Computed values

When CoNiAl2 (Pm, No. 6) is calculated with LAK, the magnetization M is 0.32 μB/atom.